Calculated properties

- CHOH(ads) → COH(ads) + H(ads) on the Ru(10-11) surface: RPBE//rev-vdW-DF2 (remark: not checked against measurements) reaction energy E_rxn, non-interacting separate adsorbates -1.08 eV
- reaction Ru(cyclo[CH2CHCHCHCHCH])* → Ru* + cyclo[CH2CHCHCHCHCH]* on Ru/Si-terminated CsCl-type RuSi(110): RPBE//rev-vdW-DF2 (remark: this method puts whole depositions too far uphill) reaction energy E_rxn, non-interacting separate adsorbates 1.60 eV
- CH3Br(ads) → CH3(ads) + Br(ads) on the Mo(110) surface: r2SCAN+rVV10//rev-vdW-DF2 (remark: not checked against measurements) reaction energy E_rxn, non-interacting separate adsorbates -2.67 eV
- the reaction Rh(CO)4* → Rh(CO)3* + CO* on Rh(111): optB88-vdW//rev-vdW-DF2 (remark: this method puts whole depositions too far uphill; a ligand is bound by another atom than usual) reaction energy E_rxn, non-interacting separate adsorbates -0.52 eV
- reaction NiCl2* + SiCl3* → NiCl* + SiCl4* on the Si-terminated NiSi2(111) surface: optB88-vdW//rev-vdW-DF2 (remark: this method puts whole depositions too far uphill) reaction energy E_rxn, non-interacting separate adsorbates 0.26 eV
- WO2Cl2(ads) → WOCl2(ads) + O(ads) on the W(110) surface: rev-vdW-DF2 (remark: this method puts whole depositions too far uphill; a pose with a barely broken bond is lower) reaction energy E_rxn, non-interacting separate adsorbates -0.67 eV
- *CH3CH2CH2CH → *CH3CH2CH2C + *H on t-WSi2(112) (tetragonal phase, Si-terminated): optB88-vdW//rev-vdW-DF2 (remark: not checked against measurements) reaction energy E_rxn, non-interacting separate adsorbates -0.40 eV
- dissociation step *CNH → *NH + *C on the Si-terminated (10-12) facet of NbSi2: r2SCAN+rVV10//rev-vdW-DF2 (remark: not checked against measurements; the surface itself rearranges) reaction energy E_rxn, non-interacting separate adsorbates -0.41 eV
- amorphous SiO2 with 4.1 OH per nm², reaction [C6H4N3]* + HfCp(NMe2)3 → NMe2* + [C6H4N3]Hf(C5H5)(NMe2)2 (HfCp(NMe2)3 = (cyclopentadienyl)tris(dimethylamido)hafnium) at a full inhibitor layer of benzotriazole (bound by benzotriazole + OH* → C6H4N3* + H2O; 2.1 per nm²), less one molecule per cell,, 1.45 nm² cell: rev-vdW-DF2//r2SCAN+rVV10 (remark: not checked against measurements; one patch of a glass that a learned potential made; the reference layer relaxed to a lower form; the slab has a lower form) reaction energy to the adsorbed products, relative to the separated reactants -1.27 eV, E(separated products) − E(separated reactants) -0.36 eV
- pristine Cu2O(111) surface, ligand transfer O* + SF4 → O-SF3* + F*, which hands F to a top Cu atom (originally bonded to 1 O), A = 1.24 nm² per surface cell: RPBE//r2SCAN+rVV10 (remark: not checked against measurements; its electronic state is in doubt; other bonds change too) energy change from the separated reactants to the product -1.39 eV
- surface reaction Zn(C2H5)(ads) + H(ads) → Zn(ads) + C2H6(ads) on Co(0001): r2SCAN+rVV10//rev-vdW-DF2 (remark: this method puts whole depositions too far uphill) reaction energy E_rxn, non-interacting separate adsorbates 0.12 eV
- H-loss step SiH2Cl* → SiHCl* + H* on the ScSi(010) slab (Sc/Si-terminated, bulk cell edges c < a < b): r2SCAN+rVV10//rev-vdW-DF2 (remark: not checked against measurements) reaction energy E_rxn, non-interacting separate adsorbates 0.06 eV
- reaction Al(C2H5)2* + TiF4* → Al(C2H5)2F* + TiF3* on the Al-terminated Al3Ti(110) surface: RPBE//rev-vdW-DF2 (remark: this method puts whole depositions too far uphill) reaction energy E_rxn, non-interacting separate adsorbates 0.56 eV
- reaction Ni(CH2CHCH2)(Cp)* → Ni(CH2CHCH2)* + (Cp)* on Ni/Si-terminated NiSi(010) (axes b < a < c): optB88-vdW//rev-vdW-DF2 (remark: this method puts whole depositions too far uphill) reaction energy E_rxn, non-interacting separate adsorbates -2.09 eV
- a-Al2O3 (7.2 OH/nm²), reaction [C5H7O2]* + MoOCl4 → Cl* + [C5H7O2]MoOCl3* at a full inhibitor layer of acetylacetone (enol) (bound by Hacac + OH* → C5H7O2* + H2O; 3.6 per nm²), slab cell with a surface area of 1.11 nm²: optB88-vdW//r2SCAN+rVV10 (remark: not checked against measurements; a product has no bond to the surface, and might desorb; one patch of a glass that a learned potential made; the slab has a lower form) reaction energy to the adsorbed products, relative to the separated reactants -1.29 eV
- Si(100)-(2×1), with one H on each dimer atom, reaction SiCl4 → SiCl3* + Cl* (opening one of the surface's Si-Si bonds), 1.18 nm² cell: HSE06-D3(BJ)//r2SCAN+rVV10 (remark: not checked against measurements; other bonds change too) reaction energy to the adsorbed products, relative to the separated reactants -0.41 eV